First-principles data

delafossite PtCoO$_2$ | r2SCAN+U | EFG tensor eigenvalue V$_{zz}$ for Co: 1.34 ×10²¹ V/m² | Co quadrupolar asymmetry parameter η$_Q$: 0.00 | magnitude of C$_Q$(Co): 13.6 MHz | frequency of the uppermost Co NQR line: 2.92 MHz | EFG tensor eigenvalue V$_{zz}$ for O: 4.86 ×10²¹ V/m² | O quadrupolar asymmetry parameter η$_Q$: 0.00
monoclinic Fr$_2$NH$_5$ in Cm | r²SCAN | EFG tensor eigenvalue V$_{zz}$ for N: -6.93 ×10²¹ V/m² | N quadrupolar asymmetry parameter η$_Q$: 0.10 | magnitude of C$_Q$(N): 3.43 MHz | frequency of the uppermost N NQR line: 2.65 MHz
triclinic Cr$_3$Zn$_2$O$_8$ in P$\bar{1}$ | r2SCAN+U | EFG tensor eigenvalue V$_{zz}$ for Zn: 3.40 ×10²¹ V/m² | Zn quadrupolar asymmetry parameter η$_Q$: 0.93 | magnitude of C$_Q$(Zn): 10.0 MHz | frequency of the uppermost Zn NQR line: 2.68 MHz
rhombohedral RuAlBa$_2$O$_6$ in R$\bar{3}$m | r²SCAN | EFG tensor eigenvalue V$_{zz}$ for Ru: 0.061 ×10²¹ V/m² | Ru quadrupolar asymmetry parameter η$_Q$: 0.00 | magnitude of C$_Q$(Ru): 0.674 MHz | frequency of the uppermost Ru NQR line: 0.202 MHz